Simulation summary

Task: estimate the PBEsol on HSE06 geometries result for Ir_i in alpha-Al2O3 (charge 0, spin 1/2, about C1 symmetry, nucleus: Al with 6 O at 1.85 to 1.97 Å, 4.11 Å from the atom with the most spin) (remark: this charge is never the stable one).
Answer: quadrupole coupling eQVzz/h of ²⁷Al 1.80 MHz and net spin on the atom (in its Voronoi cell) 0.007 electrons

Task: estimate the DD-PBE0 on HSE06 geometries result for a S_N-O_N pair in AlN (charge +1, spin 1/2, about C1 symmetry, nucleus: Al with 3 N at 1.88 to 1.91 Å and 1 O at 2.04 Å, 2.69 Å from the atom with the most spin) (remark: this charge is never the stable one).
Answer: quadrupole coupling eQVzz/h of ²⁷Al 12.0 MHz and net spin on the atom (in its Voronoi cell) 0.171 electrons